CsV(SO4)2 in P-3, (10-10) surface, ending in O over SO by r2SCAN+U → outer atoms move out from slab middle (O) -1.14 Å
X2-Lu2SiO5 in C2/c, Zr on Lu's site, site 8f at 0.14 0.12 0.84 by r2SCAN with HSE06 band edges → unpaired electrons (charge +1) 0.00, unpaired electrons (charge 0) 1, unpaired electrons (charge -1) 2
Ba1 F6 Zn2 in P-31m, (10-10)-oriented surface, outermost layer 2 F, subsurface Zn by r²SCAN → outer atoms move out from slab middle (F) 0.03 Å
O20 Sn9 Ti1 in C2/m, tin vacancy, site 4i at 0.4 0 0.9, in the growth that favours it most by r2SCAN with HSE06 band edges → formation energy with Fermi level at valence band top (charge +1) 7.22 eV, formation energy with Fermi level at valence band top (charge 0) 8.57 eV, formation energy with Fermi level at valence band top (charge -1) 10.01 eV, formation energy with Fermi level at valence band top (charge -2) 11.99 eV, formation energy with Fermi level at valence band top (charge -3) 13.54 eV, formation energy with Fermi level at valence band top (charge -4) 15.82 eV
Ca2Ir2Ge in C2/c, (110) surface, ending in Ca over Ir by r²SCAN → tensile surface stress averaged over directions 1.2 N/m
N8 Si6 Sr1 in Imm2, (010)-oriented surface, outermost layer 2 N, subsurface N by r²SCAN → filled surface states above valence top 0.48 eV, empty surface states below conduction bottom 0.65 eV, tensile surface stress averaged over directions 0.0 N/m
Pd5 Si2 Y2 in P4/mmm, (101)-oriented surface, outermost layer half a plane of YPd, subsurface Pd by r²SCAN → work function 3.80 eV
As3 Ni5 Sr1 in Cmcm, neutral arsenic vacancy, site 8f at 0 0.38 0.54, As-rich by r²SCAN → defect formation energy 2.86 eV
InP, V migration by the interstitial mechanism, zinc-blende, charge +2, unpaired electrons: 3 by HSE06 → migration barrier (in all three dimensions) 0.95 eV
Al1 As1 Se1 Zn1 in R3m, lithium incorporated on the zinc sublattice, in the growth that favours it most by r2SCAN with HSE06 band edges (remark: further charges may be stable) → formation energy with Fermi level at valence band top (charge 0) 1.03 eV, formation energy with Fermi level at valence band top (charge -1) 1.55 eV
As1 Pd5 in C2/m, (110)-oriented surface, outermost layer Pd, subsurface Pd, As, Pd, Pd and Pd by r²SCAN → work function 4.95 eV
A15 Nb₃In, (110)-oriented surface, outermost layer half a plane of In, subsurface Nb by r²SCAN → surface energy 2.16 J/m²
I1 Ta1 Te4 in P-1, oxygen incorporated on the iodine sublattice by r2SCAN+rVV10 with HSE06 band edges (remark: further charges may be stable) → transition level above valence band (+1/-1) 0.09 eV, transition level below conduction band (+1/-1) 0.59 eV
SrAl2O4 in P63, Cr on Al's site, site 6c at 0.02 0.34 0.31 by r2SCAN with HSE06 band edges → emission width at 300 K (hole capture at charge 0) 0.85 eV
rhombohedral B₄C, boron vacancy, site 18h at 0.17 0.83 0.14 by r2SCAN with HSE06 band edges → zero phonon line (hole capture at charge -1) 1.47 eV, relaxation energy (hole capture at charge -1) 0.24 eV, mean phonon energy (hole capture at charge -1) 86 meV, lower bound on the Huang Rhys factor (hole capture at charge -1) 2.7, classical barrier to nonradiative capture (hole capture at charge -1) 1.61 eV, emission peak if radiative (hole capture at charge -1) 1.23 eV
C4H7LiO2 in P21/c by r2SCAN+rVV10 → exfoliation energy 8.7 meV/Å², exfoliation energy 7 meV/atom, layer ionisation energy 6.41 eV, layer electron affinity 0.73 eV, layer thickness between outermost nuclei 10.89 Å
Hf2 O5 Se2 Y2 in I4/mmm, zirconium incorporated on the yttrium sublattice by r2SCAN with HSE06 band edges → transition level above valence band (+1/0) 2.19 eV, transition level below conduction band (+1/0) 0.91 eV, transition level above valence band (0/-1) 2.90 eV, transition level below conduction band (0/-1) 0.20 eV
wurtzite AlN in P63mc, Mo on Al's site by r2SCAN with HSE06 band edges → emission width at 300 K (electron capture at charge +2) 0.66 eV
P4 Pd1 Si3 in I-42m, (102)-oriented surface, outermost layer P4 Pd1 Si3, subsurface P4 Pd1 Si3, from the bulk band edges by HSE06 → electron affinity 4.79 eV
ordered AgIn₀.₅Ga₀.₅Se₂ in I-4, (101)-oriented surface, outermost layer Ag, subsurface Se and Ag, from the bulk band edges by HSE06 → ionization potential 5.83 eV
Ag2 O4 Si1 Zn1 in Pc, (010)-oriented surface, outermost layer O, subsurface AgZnO by r²SCAN → filled surface states above valence top 0.45 eV, tensile surface stress averaged over directions 0.3 N/m
Cd1 Cu2 Ge1 S1 Te3 in Cm, magnesium incorporated on the copper sublattice by HSE06 → transition level above valence band (+1/0) 0.74 eV, transition level below conduction band (+1/0) 0.02 eV
Mg2Si in Fm-3m, P on Si's site, in the growth that favours it most by r2SCAN with HSE06 band edges (remark: further charges may be stable) → formation energy with Fermi level in mid gap 0.01 eV
monoclinic ZnP₂, selenium incorporated on the phosphorus sublattice, site 4e at 0.38 0.57 0.72 by HSE06 → zero phonon line (hole capture at charge 0) 0.73 eV, relaxation energy (hole capture at charge 0) 0.32 eV, mean phonon energy (hole capture at charge 0) 30 meV, lower bound on the Huang Rhys factor (hole capture at charge 0) 10.8, classical barrier to nonradiative capture (hole capture at charge 0) 0.13 eV, emission peak if radiative (hole capture at charge 0) 0.40 eV